Calculated properties

1. In-Zn-O in the amorphous phase (In:Zn at. ratio 1:2), O atom (bonded to 1 In and 3 Zn; 3.66 Å from the defect) at an O vacancy (charge +2; the missing O was bonded to 2 In and 2 Zn; nearest metals In at 2.4 Å, Zn at 2.5 Å, Zn at 2.7 Å, In at 2.8 Å and Zn at 2.9 Å): r2SCAN (remark: such values missed their lab check; a learned potential made the glass; includes a lasting rearrangement of the glass; the sign means little, as η is near 1) quadrupole coupling C_Q of ¹⁷O -2.64 MHz, field-gradient asymmetry η 0.99
2. amorphous indium gallium zinc oxide with an atomic ratio of In:Ga:Zn = 2:1:1, O atom (bonded to 2 In, 1 Ga and 1 Zn; 3.85 Å from the defect) at an O vacancy holding one H (charge +1; as H on metal; the missing O was bonded to 3 In and 1 Zn; nearest metals In at 2.0 Å, Zn at 2.0 Å, In at 2.3 Å, In at 2.4 Å and Ga at 3.2 Å): HSE06 on r²SCAN geometries (remark: such values missed their lab check; a learned potential made the glass) quadrupole coupling C_Q of ¹⁷O -2.88 MHz
3. In-Ga-O in the amorphous phase (In:Ga at. ratio 1:5), O atom (bonded to 3 Ga; 2.53 Å from the defect) at an O vacancy holding one H (charge -1; as H on metal; the missing O was bonded to 3 Ga; nearest metals Ga at 1.6 Å, Ga at 1.8 Å, Ga at 2.5 Å, Ga at 3.4 Å and Ga at 3.6 Å): HSE06 on r²SCAN geometries (remark: such values missed their lab check; a learned potential made the glass; metals trap two of the electrons, and in HSE06 such forms are almost never as stable as charge +1) quadrupole coupling C_Q of ¹⁷O 5.90 MHz
4. Ga-Zn-O in the amorphous phase (Ga:Zn at. ratio 5:1), O atom (bonded to 2 Ga and 1 Zn; 2.62 Å from the defect) at an O vacancy (charge +2; the missing O was bonded to 3 Ga and 1 Zn; nearest metals Ga at 1.9 Å, Ga at 2.3 Å, Zn at 2.5 Å, Ga at 2.8 Å and Ga at 3.0 Å): HSE06 on r²SCAN geometries (remark: such values missed their lab check; a learned potential made the glass; includes a lasting rearrangement of the glass) quadrupole coupling C_Q of ¹⁷O 4.79 MHz
5. amorphous indium gallium zinc oxide with an atomic ratio of In:Ga:Zn = 1:4:1, O atom (bonded to 3 Ga at 1.84 to 1.90 Å), defect-free, melt-quenched sample 8: LAK on r²SCAN geometries (remark: such values missed their lab check; a learned potential made the glass) quadrupole coupling C_Q of ¹⁷O 5.96 MHz
6. amorphous indium gallium zinc oxide with an atomic ratio of In:Ga:Zn = 3:2:1, O atom (bonded to 1 In and 2 Ga; 3.70 Å from the defect) at interstitial H (charge -1; as a hydroxyl; nearest metals Ga at 2.4 Å, In at 2.8 Å, Zn at 2.9 Å, Zn at 3.0 Å and Ga at 3.6 Å): LAK on r²SCAN geometries (remark: such values missed their lab check; a learned potential made the glass; it may ionize in a larger cell; metals trap two of the electrons, and in HSE06 such forms are almost never as stable as charge +1; includes a lasting rearrangement of the glass) quadrupole coupling C_Q of ¹⁷O 6.01 MHz
7. InGaZnO4 with an amorphous structure, O atom (bonded to 1 In, 1 Ga and 1 Zn; to 3 In, 1 Ga and 1 Zn without the defect; 3.83 Å from the defect) at an O vacancy with one H 2.3 Å away (charge -1; as H on metal; the missing O was bonded to 3 In and 1 Ga; the metals nearest to the vacant site are In at 1.9 Å, In at 1.9 Å, Ga at 2.1 Å, In at 2.6 Å and Ga at 3.6 Å): LAK on r²SCAN geometries (remark: such values missed their lab check; a learned potential made the glass; it may ionize in a larger cell; metals trap two of the electrons, and in HSE06 such forms are almost never as stable as charge +1) quadrupole coupling C_Q of ¹⁷O 2.87 MHz
8. amorphous indium gallium zinc oxide with an atomic ratio of In:Ga:Zn = 2:3:1, O atom (bonded to 1 In and 2 Ga; to 2 In and 2 Ga without the defect; 1.83 Å from the defect) at an O vacancy (charge +2; the missing O was bonded to 2 In and 2 Ga; nearest metals Ga at 2.2 Å, In at 2.4 Å, In at 2.5 Å, Ga at 3.0 Å and Ga at 3.3 Å): r2SCAN (remark: such values missed their lab check; a learned potential made the glass) quadrupole coupling C_Q of ¹⁷O 5.39 MHz, field-gradient asymmetry η 0.48
9. amorphous In-Ga-Zn oxide (In:Ga:Zn = 3:1:2), O atom (bonded to 3 In and 1 Zn; 3.22 Å from the defect) at an O vacancy with one H 2.1 Å away (charge -1; as H on metal; the missing O was bonded to 3 In; the metals nearest to the vacant site are In at 1.8 Å, In at 2.1 Å, In at 2.5 Å, In at 3.7 Å and In at 3.7 Å): LAK on r²SCAN geometries (remark: such values missed their lab check; a learned potential made the glass; the structure isn't a minimum in HSE06; it may ionize in a larger cell; metals trap two of the electrons, and in HSE06 such forms are almost never as stable as charge +1) quadrupole coupling C_Q of ¹⁷O 1.80 MHz
10. amorphous indium gallium zinc oxide with an atomic ratio of In:Ga:Zn = 1:3:6, O atom (bonded to 1 In, 1 Ga and 2 Zn at 1.88 to 2.18 Å), defect-free, melt-quenched sample 5: r²SCAN with semicore states (remark: such values missed their lab check; a learned potential made the glass) quadrupole coupling C_Q of ¹⁷O 2.29 MHz
11. amorphous indium gallium zinc oxide with an atomic ratio of In:Ga:Zn = 2:1:2, O atom (bonded to 1 In and 3 Zn; 2.66 Å from the defect) at an O vacancy (charge +2; the missing O was bonded to 2 In and 1 Zn; nearest metals In at 1.7 Å, In at 2.4 Å, Zn at 2.8 Å, Ga at 3.1 Å and Zn at 3.5 Å): r2SCAN (remark: such values missed their lab check; a learned potential made the glass) quadrupole coupling C_Q of ¹⁷O -2.40 MHz, field-gradient asymmetry η 0.71
12. amorphous In-Zn oxide (In:Zn = 2:1), O atom (bonded to 3 In and 1 Zn; 3.36 Å from the defect) at interstitial H (charge +1; as a hydroxyl; nearest metals Zn at 2.5 Å, In at 2.6 Å, In at 2.6 Å, Zn at 2.7 Å and In at 2.8 Å): HSE06 on r²SCAN geometries (remark: such values missed their lab check; a learned potential made the glass) quadrupole coupling C_Q of ¹⁷O -1.81 MHz
13. amorphous In-Ga oxide (In:Ga = 3:1), O atom (bonded to 3 In; 3.39 Å from the defect) at interstitial H (charge -1; as a hydroxyl; nearest metals In at 2.6 Å, In at 2.6 Å, In at 2.9 Å, In at 3.2 Å and In at 3.5 Å): HSE06 on r²SCAN geometries (remark: such values missed their lab check; a learned potential made the glass; metals trap two of the electrons, and in HSE06 such forms are almost never as stable as charge +1) quadrupole coupling C_Q of ¹⁷O 7.03 MHz
14. amorphous indium gallium zinc oxide with an atomic ratio of In:Ga:Zn = 10:1:1, O atom (bonded to 2 In and 2 Ga; to 2 Ga and 1 Zn without the defect; 2.22 Å from the defect) at an O vacancy with one H 3.3 Å away (charge -1; as H on metal; the missing O was bonded to 2 Ga and 1 Zn; the metals nearest to the vacant site are Ga at 1.6 Å, In at 2.0 Å, Ga at 2.2 Å, Zn at 3.3 Å and In at 3.7 Å): HSE06 on r²SCAN geometries (remark: such values missed their lab check; a learned potential made the glass; it may ionize in a larger cell; metals trap two of the electrons, and in HSE06 such forms are almost never as stable as charge +1; includes a lasting rearrangement of the glass) quadrupole coupling C_Q of ¹⁷O 4.13 MHz
15. Ga-Zn-O in the amorphous phase (Ga:Zn at. ratio 2:1), O atom (bonded to 1 Ga and 2 Zn; 3.54 Å from the defect) at an O vacancy (charge 0; the missing O was bonded to 2 Ga and 2 Zn; nearest metals Zn at 2.1 Å, Ga at 2.2 Å, Ga at 2.2 Å, Zn at 2.3 Å and Ga at 3.5 Å): LAK on r²SCAN geometries (remark: such values missed their lab check; a learned potential made the glass) quadrupole coupling C_Q of ¹⁷O 4.94 MHz
16. amorphous In-Ga oxide (In:Ga = 1:2), O atom (bonded to 3 Ga; 3.33 Å from the defect) at an O vacancy (charge 0; the missing O was bonded to 3 Ga; nearest metals Ga at 1.6 Å, Ga at 2.0 Å, Ga at 2.1 Å, In at 3.3 Å and Ga at 3.4 Å): LAK on r²SCAN geometries (remark: such values missed their lab check; a learned potential made the glass; includes a lasting rearrangement of the glass) quadrupole coupling C_Q of ¹⁷O 5.90 MHz